Computed values

When C12H14Cl4CuF2N2 (P21/c) is calculated with r2SCAN+rVV10 shifted to the HSE06 gap, the b-axis refractive index at 589 nm is 1.80, the principal refractive index at 589 nm (axis inclined 19° to c) is 1.81 and the refractive index at 589 nm for light polarized at 27° to a is 1.84. When Cu4O9P2 (Pnma) is calculated with r2SCAN shifted to the HSE06 gap, the refractive index n along [100] at λ = 589 nm is 2.01, the b-axis refractive index at 589 nm is 1.92 and the n (E ∥ c, λ = 589 nm) is 1.83. We ran r2SCAN+rVV10 shifted to the HSE06 gap on Ba6PdSe5 (C2/m) and found that its refractive index (589 nm, nearly ⊥ bc plane) is 2.88, its b-axis refractive index at 589 nm is 2.90 and its principal refractive index at 589 nm (axis inclined 7° to c) is 2.91. When Ti2VO10P2 (P21/c) is calculated with r2SCAN+U shifted to the HSE06 gap, the refractive index at 589 nm for light polarized at 13° to a is 2.47, the b-axis refractive index at 589 nm is 2.37 and the principal refractive index at 589 nm (axis inclined 42° to c) is 2.57. We ran r2SCAN+rVV10 shifted to the HSE06 gap on C10H6CdN12 (I41/amd) and found that its n(E ⊥ c) at 589 nm is 1.70 and its n (E ∥ c, λ = 589 nm) is 2.04. We ran r2SCAN shifted to the HSE06 gap with spin–orbit coupling on BeTlRbCl4 (P21/m) and found that its refractive index (589 nm, nearly ⊥ bc plane) is 1.81, its principal refractive index at 589 nm (axis inclined 3° to c) is 1.82 and its b-axis refractive index at 589 nm is 1.83. When KMnPaO5 (C2/c) is calculated with r2SCAN+U shifted to the HSE06 gap, the principal refractive index at 589 nm (axis inclined 22° to c) is 2.11, the b-axis refractive index at 589 nm is 2.29 and the refractive index at 589 nm for light polarized at 47° to a is 2.36. We ran r2SCAN+rVV10 shifted to the HSE06 gap on Rb4Au2BrCl (P2/m) and found that its refractive index n for 589 nm light polarised normal to (001) is 1.93, its b-axis refractive index at 589 nm is 1.99 and its refractive index n along [100] at λ = 589 nm is 1.99. We ran r2SCAN+U+rVV10 shifted to the HSE06 gap on MnCu2Br8 (P-1) and found that its refractive index at 589 nm for light polarized at 56° to a is 1.91, its refractive index n at 39° from [010] (λ = 589 nm) is 1.92 and its refractive index at 589 nm for light polarized at 41° to a is 2.70. When AuNdSrTe3 (Cmcm) is calculated with r2SCAN+rVV10 shifted to the HSE06 gap, the refractive index n along [100] at λ = 589 nm is 3.53, the b-axis refractive index at 589 nm is 3.55 and the n (E ∥ c, λ = 589 nm) is 3.60. We ran r2SCAN shifted to the HSE06 gap on Cs2AgClF8 (Immm) and found that its refractive index n along [100] at λ = 589 nm is 1.45, its b-axis refractive index at 589 nm is 1.81 and its n (E ∥ c, λ = 589 nm) is 1.84. We ran r2SCAN shifted to the HSE06 gap on Pb4RhSb3O13 (R3m) and found that its n(E ⊥ c) at 589 nm is 2.42 and its n (E ∥ c, λ = 589 nm) is 2.46. When SrSc2Se4O12 (P-1) is calculated with r2SCAN shifted to the HSE06 gap, the refractive index n at 25° from [010] (λ = 589 nm) is 1.79, the principal refractive index at 589 nm (axis inclined 22° to c) is 1.88 and the refractive index at 589 nm for light polarized at 18° to a is 1.92. We ran r2SCAN+rVV10 shifted to the HSE06 gap on CH5NaO6P2 (P21/c) and found that its principal refractive index at 589 nm (axis inclined 14° to c) is 1.55, its b-axis refractive index at 589 nm is 1.59 and its refractive index at 589 nm for light polarized at 47° to a is 1.59. We ran r2SCAN shifted to the HSE06 gap on TiCuNaO3 (Pnma) and found that its refractive index n along [100] at λ = 589 nm is 2.12, its b-axis refractive index at 589 nm is 2.39 and its n (E ∥ c, λ = 589 nm) is 2.28. When CuRaTe2O7 (Ama2) is calculated with r2SCAN shifted to the HSE06 gap, the refractive index n along [100] at λ = 589 nm is 2.11, the b-axis refractive index at 589 nm is 1.91 and the n (E ∥ c, λ = 589 nm) is 2.08. We ran r2SCAN+rVV10 shifted to the HSE06 gap on C12H12Br2CuN2 (C2/c) and found that its principal refractive index at 589 nm (axis inclined 25° to c) is 1.64, its b-axis refractive index at 589 nm is 1.97 and its refractive index at 589 nm for light polarized at 43° to a is 2.06. When C12H12Cl4N2O4 (C2/c) is calculated with r2SCAN+rVV10 shifted to the HSE06 gap, the refractive index at 589 nm for light polarized at 7° to a is 1.69, the b-axis refractive index at 589 nm is 1.76 and the n(589 nm) nearly ⊥ ab is 1.80. When GaBiCl4 (C2/c) is calculated with r2SCAN shifted to the HSE06 gap with spin–orbit coupling, the principal refractive index at 589 nm (axis inclined 17° to c) is 2.16, the refractive index at 589 nm for light polarized at 10° to a is 2.28 and the b-axis refractive index at 589 nm is 2.38. When Rb5SiAs3 (Pnma) is calculated with r2SCAN+rVV10 shifted to the HSE06 gap, the refractive index n along [100] at λ = 589 nm is 3.15, the b-axis refractive index at 589 nm is 2.27 and the n (E ∥ c, λ = 589 nm) is 3.39. When MoWTe3Se (P-6m2) is calculated with r2SCAN+rVV10 shifted to the HSE06 gap, the n(E ⊥ c) at 589 nm is 4.65 and the n (E ∥ c, λ = 589 nm) is 3.98. We ran r2SCAN shifted to the HSE06 gap on KPaP2O8 (P-3) and found that its n(E ⊥ c) at 589 nm is 1.67 and its n (E ∥ c, λ = 589 nm) is 1.70. We ran r2SCAN+rVV10 shifted to the HSE06 gap on InYS3 (P21/m) and found that its b-axis refractive index at 589 nm is 2.39, its principal refractive index at 589 nm (axis inclined 27° to c) is 2.40 and its refractive index at 589 nm for light polarized at 14° to a is 2.45. When CoCuTeO6 (Pc) is calculated with r2SCAN+U shifted to the HSE06 gap, the principal refractive index at 589 nm (axis inclined 47° to c) is 3.07, the b-axis refractive index at 589 nm is 3.12 and the refractive index at 589 nm for light polarized at 21° to a is 3.14. We ran r2SCAN+U shifted to the HSE06 gap on MoRb3F8 (Cmc21) and found that its refractive index n along [100] at λ = 589 nm is 1.58, its b-axis refractive index at 589 nm is 1.57 and its n (E ∥ c, λ = 589 nm) is 1.59. When Li2PoBr6 (P-31m) is calculated with r2SCAN shifted to the HSE06 gap with spin–orbit coupling, the n(E ⊥ c) at 589 nm is 2.82 and the n (E ∥ c, λ = 589 nm) is 2.70. When Pd3KCs2F12 (C2) is calculated with r2SCAN shifted to the HSE06 gap, the refractive index at 589 nm for light polarized at 24° to a is 1.75, the principal refractive index at 589 nm (axis inclined 57° to c) is 2.18 and the b-axis refractive index at 589 nm is 2.33. We ran r2SCAN+rVV10 shifted to the HSE06 gap on AgCdCl3 (C2/m) and found that its principal refractive index at 589 nm (axis inclined 36° to c) is 1.91, its b-axis refractive index at 589 nm is 1.94 and its refractive index at 589 nm for light polarized at 42° to a is 1.97. We ran r2SCAN+rVV10 shifted to the HSE06 gap on SrSnS3 (R-3) and found that its n(E ⊥ c) at 589 nm is 2.62 and its n (E ∥ c, λ = 589 nm) is 2.50. When InLiP2Se6 (C2) is calculated with r2SCAN+rVV10 shifted to the HSE06 gap, the refractive index n for 589 nm light polarised normal to (001) is 2.56, the b-axis refractive index at 589 nm is 3.04 and the refractive index n along [100] at λ = 589 nm is 3.04. When Ba2OAtF (C2/m) is calculated with r2SCAN shifted to the HSE06 gap with spin–orbit coupling, the principal refractive index at 589 nm (axis inclined 19° to c) is 1.95, the refractive index at 589 nm for light polarized at 48° to a is 2.00 and the b-axis refractive index at 589 nm is 2.01. When KVTeO6 (P-31c) is calculated with r2SCAN shifted to the HSE06 gap, the n(E ⊥ c) at 589 nm is 2.17 and the n (E ∥ c, λ = 589 nm) is 1.95.